Compound; Symmetry; System; Theory; Remark; Result; measured
orthorhombic CrNb3; Immm; -; PBEsol; without LO-TO splitting; highest optical phonon frequency at Γ 256 cm-1; -
GeSiC2; P-6m2; +0.5% uniaxial strain along [1-100]; r2SCAN+D3(BJ); -; "lattice constant a 3.157 Å; lattice parameter c 6.990 Å; mass per unit volume 3.444 g/cc; mean NN distance 1.819 Å; shortest Si–neighbor distance in the first coordination shell 1.819 Å; longest Si–neighbour distance in the first coordination sphere 1.823 Å"; -
tetragonal IrSr2H5; I4mm; +2.4% strain applied along the [001] axis; mBEEF; -; calculated minimum direct band gap 0.950 eV; -
CaAgTeCl; R-3m; -; r2SCAN+D3(BJ); -; harmonic mean of the directional hole effective masses 0.572 m_0; -
orthorhombic AuC4N3; Ima2; -; LDA; -; calculated band gap Eg 3.14 eV; -
delta′-NbN; P63/mmc; -; r2SCAN; -; calculated band gap Eg 0.00 eV; NbN (δ, cubic, Fm-3m): band gap = 0 eV (a metal, no gap)
Hf8CN; Fm-3m; -; PBEsol; without LO-TO splitting; highest optical phonon frequency at Γ 564 cm-1; -
tetragonal ZnTi4; I4/mmm; (100) in-plane biaxial strain of +2.4%, no out-of-plane cell relaxation; MACE-MPA-0 (machine-learned potential); -; lowest Γ-point phonon frequency excluding acoustic modes (imaginary reported as negative) 100.8 cm-1; -
cubic GeAs2; Pa-3; -; r2SCAN; -; "mass per unit volume 5.938 g/cc; mean NN distance 2.469 Å; lattice constant a 6.290 Å; mean Ge-site bond distance (CN = 6) 2.643 Å"; -
PbCd5Te6; R3; -; optPBE-vdW; -; electron band mass 0.13 m_0; -
tetragonal Pt2FeSb; I4/mmm; -; HSE06; doubtful: it relaxed to a cell whose proportions differ from the given one's by over 8%; magnetization M 1.01 μB per atom; -
orthorhombic Ta2CSi; Pmc21; -; PET-MAD-S 1.6 (machine-learned potential); without LO-TO splitting; highest optical phonon frequency at Γ 620 cm-1; -